compound, space group, system, method, remark, result
AgBr₂ (111) surface, No. 129, -, r2SCAN+rVV10, -, γ_surf 0.32 J m⁻²
HfZrC2, R-3m, -, G₀W₀@r2SCAN, -, τe at 2 eV (G₀W₀) 18.8 fs; single-shot GW inelastic MFP of excited electrons at 2 eV 18.0 nm; single-shot GW inelastic MFP of excited electrons at 5 eV 3.1 nm; G0W0 hole lifetime at 2 eV 14.0 fs; hot-hole inelastic mean free path λh at 2 eV from one-shot GW 6.1 nm
GeNBr, Pca21, -, "Meep, on r2SCAN with the gap of HSE06", -, WGP extinction ratio at 193 nm 21.3 dB; 193 nm transmittance as a wire-grid polarizer 37 %
Yb₂FeH₆, No. 225, -, DFT (r2SCAN), -, formation energy from the elements -0.60 eV/atom
Mg₂Ti₃O₈, No. 2, -, "PBE0, of the electrons alone, at long wavelengths", -, birefringence magnitude 0.359; index of refraction 2.068
Co₃Ge₃Si₄, No. 229, -, DFT (r2SCAN), -, volume per atom 13.2 A^3/atom
Cs₂KSb (210) surface, No. 216, -, r2SCAN+rVV10, may be polar, γ_surf 0.35 J m⁻²
chalcopyrite BeSiAs₂, -, -, r2SCANh, -, magnetic moment per atom 0.00 μB/atom
SmY3O6, Ia-3, window: 120 400, DFT (r2SCAN), -, position of the strongest Raman peak between 120 and 400 cm⁻¹ 378 cm⁻¹; absolute Raman efficiency of the dominant line in the 120–400 cm⁻¹ window 115.4 10⁻⁹ per cm and steradian; Raman efficiency summed over all non-longitudinal modes between 120 and 400 cm⁻¹ 196.1 10⁻⁹ per cm and steradian; fraction of the full spectrum's integrated Raman intensity due to the strongest line from 120 to 400 cm⁻¹ 51 %; highest Γ-point phonon frequency without LO–TO splitting 588 cm⁻¹
MgGa2Te2, I41/amd, -, r2SCAN+rVV10, -, density 4.61 g cm⁻³; formation energy ΔEcp relative to the most competing phases 50 meV atom⁻¹; cohesion energy 3.11 eV/atom
TiFeRhAl, P4/nmm, -, DFT (r2SCAN), -, formation energy from the elements -0.76 eV/atom
TiNb, Cmmm, -, DFT (r2SCAN), -, volume per atom 17.6 A^3/atom